Calculated properties

Crystal & Symmetry & Case & Theory & D(E) averaged from about 0.4 eV below to about 0.4 eV above EF [states/eV per atom] \\
\hline
Sn12Ge29As & Cm & - & SOGGA & 0.145 \\
Ru5V3 & Pbam & - & OFR2 & 0.568 \\
Co3Si & P63/mmc & - & N12-SX & 0.465 \\
Zr4N5 & C2/m & - & r2SCAN & 0.202 \\
AsGa4InSb4 & R3m & - & HSE06 & 0.034 \\
C2TiW & Pmm2 & neutral Ti-on-W antisite defect (TiW), 32 atoms/cell & optB88-vdW & 0.730 \\
PtTe & R-3m & - & HSE06 & 0.378 \\
Ge3Ni6Pt2Si5 & Pm & neutral Ni vacancy defect (VNi) (site 4 of 6), 32 atoms/cell & PBEsol & 0.323 \\